Simulation summary

Formula & Symmetry & Functional & Result \\
\hline
AcCoIO$_6$ & P312 & DFT (r2SCAN) & mean net atomic charge of Co from Bader analysis 1.41 e; mean net atomic charge of Ac from Bader analysis 2.44 e; mean net atomic charge of I from Bader analysis 3.60 e; mean net atomic charge of O from Bader analysis -1.24 e \\
CaCu5In2 & Immm & DFT (r2SCAN) & free-carrier plasma energy without interband screening 6.14 eV; minimum unscreened plasma energy over polarizations 5.99 eV; lowest bulk plasmon energy 11.13 eV; plasmonic quality factor −ε$_1$/ε$_2$ at 633 nm 1.6; solar-weighted absorptance of an optically thick sample 23 %; luminous transmittance T$_{lum}$ for a 10 nm thin film 39 % \\